## ZnMgSe2 [P-4m2], vanadium replacing zinc, chemically ordered alloy
r²SCAN+rVV10 results
Bader charge of the V atom (defect charge +1): 1.43 e
Bader charge of the V atom (defect charge 0): 1.24 e

## clean Si(001)-(2×1) with its surface layer replaced by Ge, reaction Al (second layer) + Ge (top layer) → Al (top layer) + Ge (second layer) (direct exchange between the top two layers; the two bonded atoms swap places directly, with no adatom or vacancy to help), in-plane supercell area 2.36 nm²
transition-state theory on HSE06-D3(BJ)//r²SCAN+rVV10 results
remark: not checked against measurements; its electronic state is in doubt; the reference surface relaxed to a lower form
log10 of the rate constant of crossing the barrier in s⁻¹ (400 °C): 4.3
log10 of the rate constant of crossing the barrier in s⁻¹ (600 °C): 6.5
log10 of the rate constant of crossing the barrier in s⁻¹ (800 °C): 7.8
log10 of the rate constant of crossing the barrier in s⁻¹ (1000 °C): 8.8

## amorphous In-Ga-O with In:Ga = 2:1, O atom (bonded to 1 In and 2 Ga; 2.76 Å from the defect) at an O vacancy holding one H (charge -1; as H on metal; the missing O was bonded to 1 In and 2 Ga; nearest metals In at 1.7 Å, Ga at 1.9 Å, Ga at 2.4 Å, In at 3.2 Å and Ga at 3.4 Å)
HSE06 on r²SCAN geometries results
remark: such values missed their lab check; a learned potential made the glass; it may ionize in a larger cell; metals trap two of the electrons, and in HSE06 such forms are almost never as stable as charge +1
quadrupole coupling C_Q of ¹⁷O: 5.56 MHz

## NaCl-type Zn0.67Mg0.33O with Ti on 4.17% of cation sites, compensated by 4.17% cation-site vacancies, unstressed, disorder represented by a single Zn28Mg16Ti2O48 quasirandom cell
r²SCAN+rVV10 results
volume per cation site: 18.97 Å³

## amorphous Ga-Zn-O with Ga:Zn = 2:1, Zn atom (bonded to 3 O; 3.69 Å from the defect) at interstitial H (charge -1; as a hydroxyl; nearest metals Ga at 2.4 Å, Ga at 2.6 Å, Ga at 2.8 Å, Ga at 2.9 Å and Ga at 3.1 Å)
r²SCAN results
remark: such values missed their lab check; a learned potential made the glass; metals trap two of the electrons
quadrupole coupling C_Q of ⁶⁷Zn: 50.4 MHz
field-gradient asymmetry η: 0.40

## HBr adsorbed on the (010) surface of ScSi with mixed Sc/Si termination (lattice parameters c < a < b)
r²SCAN+rVV10//rev-vdW-DF2 results
remark: the same calculation in rev-vdW-DF2 missed its lab check; some starts fell apart, so it may be short-lived
adsorption energy (negative if bound): -0.46 eV

## monoclinic HfO2 [P2_1/c], defect pair of the oxygen self-interstitial and interstitial hydrogen, total magnetic moment 1 μB for q = +2 and 0 μB for q = +1, metastable configuration at q = +1
HISS results
remark: the pair isn't bound at some charges; one vibration describes it poorly; one charge is only metastable; the host also self-traps holes; from an extrapolated curve; such barriers missed their lab check, and real ones can be far lower
classical capture barrier from the configuration-coordinate curves (hole capture at charge +1): 0.05 eV
Marcus capture barrier (hole capture at charge +1): 0.03 eV

## bilayer of GaSe-type GaInS2 (S-Ga-In-S from the bottom) with its upper layer shifted 5/12 of the cell's long diagonal from AbbA AbbA stacking, sites lettered from the bottom, anions in capitals, AbbA BccB is at 1/3
r²SCAN+rVV10 results
remark: not checked against measurements
energy relative to AbbA BccB stacking: 9.34 meV per unit cell
interlayer spacing between the facing atomic planes: 3.158 Å
electrostatic potential step (vacuum above minus below): -782.6 mV

## amorphous In-Ga-O with In:Ga = 1:5, O atom (bonded to 3 Ga at 1.81 to 1.89 Å), no defects, quench #3
r²SCAN with semicore states results
remark: such values missed their lab check; a learned potential made the glass
quadrupole coupling C_Q of ¹⁷O: 5.78 MHz

## low-cristobalite SiO2(101) carrying 4.9 single (Q³) SiOH groups per 100 Å², reaction Ge-O-H* + TiCl4 → Ge-O-TiCl3* + HCl (next cycle's ligand exchange; following O-H* + GeCl4 → O-GeCl3* + HCl and then O-GeCl3* + H2O → O-GeCl2(OH)* + HCl and then O-GeCl2(OH)* + H2O → O-GeCl(OH)2* + HCl and then O-GeCl(OH)2* + H2O → O-Ge(OH)3* + HCl; the grafted Ge is bonded to one O of the surface), A_cell = 1.63 nm²
r²SCAN+rVV10 results
zero-point correction to the activation barrier (from the adsorbed state): -0.17 eV
zero-point correction to the transition-state energy (relative to the separated reactants): -0.15 eV
zero-point correction to the adsorption energy before reaction: 0.02 eV
zero-point correction to the reaction energy (from the separated reactants to the separated products): -0.14 eV

## AlN, defect pair of a nitrogen monovacancy and silicon replacing aluminum, charge +1, spin 1/2, about Cs symmetry, nucleus: Al with 4 N at 1.87 to 1.92 Å, 3.09 Å from the atom with the most spin, mean of 2 alike
DD-PBE0 on HSE06 geometries results
quadrupole coupling eQVzz/h of ²⁷Al: 3.68 MHz
net spin on the atom (in its Voronoi cell): 0.007 electrons

## wurtzite AlN co-doped with Mg (16.7% of cation sites) and Si (16.7% of cation sites), (0001) thin film, in-plane biaxial strain 0%, one Al32Mg8Si8N48 quasirandom supercell, homogeneous ferroelectric switching along the path through the planar h-BN-like configuration
DFT-LDA results
remark: the same calculation in r2SCAN+rVV10 missed its lab check; real films switch at far lower fields
intrinsic coercive field from the path's steepest slope (forward): 37.3 MV/cm
intrinsic coercive field from the path's steepest slope (backward): 37.4 MV/cm

## amorphous InGaZnO4 with 6.9 OH per nm², surface O atom (bonded to In, and to B of the adsorbate; 0.1 Å above the adsorbate-free surface's top heavy atom) beside the adsorbed product of the step O-BCl2* + H2O → O-BCl(OH)* + HCl (earlier: BCl3 binds at O-H and loses Cl as HCl), coverage 0.86 per nm²
r²SCAN+rVV10 results
remark: one small patch, and a learned potential made the glass; the surface is metastable, as it has a lower form; the product may have lower forms
bond length O-In: 2.08 Å
bond length O-B (to the adsorbate): 1.33 Å

## F⁻-induced Si–N bond scission in the SiBN model cluster SiF3-NHBH2 in water, associative attack at 1 molar etchant, with 3 more water molecules included explicitly
DLPNO-CCSD(T)/CBS//B3LYP-D4 plus ωB97M-V/SMD solvation results
remark: this method missed its lab check; the change with temperature is unreliable; ωB97M-V's Si-N barriers are far below those from measured etch rates
log10 of the Eyring rate per bond in s⁻¹ (80 °C, 1 mol/L of etchant): -0.7

## amorphous 1:3:2 indium-gallium-zinc oxide, O atom (bonded to 2 Ga and 1 Zn; 3.08 Å from the defect) at an O vacancy (charge 0; the missing O was bonded to 2 In and 2 Zn; nearest metals Zn at 1.4 Å, In at 1.8 Å, Zn at 2.3 Å, In at 3.1 Å and Zn at 3.2 Å)
r²SCAN results
remark: not checked against measurements; a learned potential made the glass; with the core hole its sign may differ
initial-state O 1s binding-energy shift (relative to its element's mean in the defect-free film): -0.25 eV
initial-state O 1s binding-energy shift (relative to the same atom without the defect): -0.18 eV

## aqueous conversion of [Ce(C3H5O3)(H2O)7]²⁺ (tricapped trigonal prismatic, doublet, ligand bound by 1 alcohol OH and 1 carboxyl O, protonated at coordinated alcohol O) to [Ce(C3H5O3)(H2O)7]²⁺ (square antiprismatic, doublet, ligand bound by 1 carboxyl O, protonated at alcohol O), ligand, in any protonation state: L-lactate
ωB97M-V/SMD//B3LYP-D4 with no outer waters results
remark: not checked against measurements
standard Gibbs energy change at 25 °C: 9.2 kJ/mol